First-principles data

Compound, Space group, System, Method, Remark, Result, experiment
(110)-oriented MgMnN₂ surface, No. 122, d_slab = 8.0 Å, RPBE, doubtful, theoretical bandgap energy 0.00 eV, -
rock-salt LaAs, Fm-3m, "(001) surface, 15.3 Å film", DFT (PBEsol), -, vacuum work function 3.76 eV, -
diiron silicide (Fe₂Si), No. 139, "(001) surface, d_slab = 8.8 Å", WC, -, net magnetization 1.01 μ_B/atom, -
(100)-oriented TiNiGe₂ surface, No. 31, d_slab = 9.7 Å, DFT (PBEsol), -, theoretical bandgap energy 0.00 eV, -
manganese phosphorus triselenide (MnPSe₃), No. 12, "atomically thin sheet, 1-layer", rev-vdW-DF2, -, formation energy from the elements -0.14 eV per atom, -
NaLiFe2As2, P4mm, "P substituting for As (site 2 of 2), 1 in 8", DFT (PBE), -, density of states within about 0.4 eV of the Fermi energy 0.602 states/eV per atom, -
LiMg₂Pt, No. 166, "point defect Mg_Li⁰, +2% biaxial strain in the (111) plane, 32-atom supercell", DFT (PBE), -, mean outward displacement of first-shell atoms from the defect site 0.071 angstrom; largest host-atom relaxation distance 0.079 angstrom, -
MnPS3, C2/m, "neutral H interstitial, 30-atom cell", DFT-LDA, -, theoretical widest band gap in the vicinity of the Fermi level 0.418 eV; theoretical energy gap between occupied and unoccupied states 0.000 eV, "undoped MnPS3 (monoclinic, C2/m): optical gap 3.0 eV"
HfSn₃S₈, No. 164, "atomically thin sheet, 2L", rev-vdW-DF2, -, electron affinity (EA) 6.21 eV, -
Sr₃Cd₂InAl₆Sb₃, No. 157, -, PBE+rVV10L, doubtful: it includes the strain energy of another functional's geometry, formation energy from the elements -0.14 eV per atom, -
ditantalum silicide (Ta₂Si), No. 140, "point defect Sc_Ta, 1/16 substitution", SevenNet-0 (machine-learned potential), -, substitution energy E_sub -0.26 eV, -
hexagonal Na3Bi, P63/mmc, "(0001) surface, 4.8 Å film", DFT (PBEsol), -, electron affinity (EA) 2.60 eV, -
indium(III) arsenide (InAs), -, "thin (110)-oriented layer, slab thickness of about 13 Å", RPBE, -, ionization potential 4.79 eV, -
MnNiCl₄, No. 65, "point defect Ga_Ni, 1/4 substitution", DFT (PBE), -, lattice constant a 8.412 angstrom; unit-cell parameter b 8.523 angstrom; cell length c 3.600 angstrom; average distance from the impurity site to the 6 nearest atoms 2.445 angstrom; atomic volume change ΔΩ/Ω_0 3.712 %, -
cotunnite (lead dichloride), No. 62, "(010) surface, d_slab = 9.0 Å", DFT-LDA, doubtful: it includes the strain energy of another functional's geometry, surface energy σ 0.26 J/m², -
(110)-oriented half-Heusler magnesium silver antimonide surface, -, d_slab = 11.4 Å, DFT (r2SCAN), -, density of states within about 0.2 eV of the Fermi energy 0.134 states/eV per atom, -